With BEEF-vdW, we obtain for the (100) surface of Ti4Nb4Zn in I4/mmm (4.7 Å film) a computed energy gap of 0.00 eV.
Calculations on FePdPt3 in Cm with MACE-MPA-0 (machine-learned potential) yield a bulk modulus of 222 GPa.